{"compound": "disilicon dinitride oxide", "space_group": "Cmc21", "system": "substitutional Ti on the Si site, total magnetic moment 2 μB for q = -2 and 1 μB for q = -3, metastable configuration at q = -2", "method": "DD-r²SCAN", "remark": "one charge is never the lowest (negative U)", "generalised configuration coordinate offset ΔQ between the -2 and -3 charge states [amu^½ Å]": 1.69, "largest single-atom relaxation between charge states -2 and -3 [Å]": 0.25}